Computed values

| Formula | System | Functional | Remark | Bader net charge on the adsorbed molecule or its fragments [e] | Adsorption-induced work function change [eV] |
|---|---|---|---|---|---|
| imidazole adsorbed on TiN(111), with a full layer of NH in the places of the next N | not dissociated, surface concentration 1.08E14 cm-2 | r2SCAN+rVV10 | an idealized termination | -0.03 | 1.33 |